formula  symmetry  system  theory  result
MgPt2Al  #139  (100) surface, 6.1 Å film  LDA  work function 4.6 eV
Mg2Pd4In3  #164  -  PBEsol  density of states within about 0.4 eV of the Fermi level 0.374 states/eV per atom